First-principles data

## Ba4Ti4P7N (I-42m)
DFT (LDA) results
remark: doubtful: it includes the strain energy of another functional's geometry
mixing energy relative to BaTiN2 and BaTiP2 in the P4/nmm structure: 38.90 meV per atom

## Ba2Ti2PN3 (Imma)
DFT-HSE06 results
remark: doubtful: it includes the strain energy of another functional's geometry
mixing energy relative to BaTiN2 and BaTiP2 in the P4/nmm structure: 106.5 meV per atom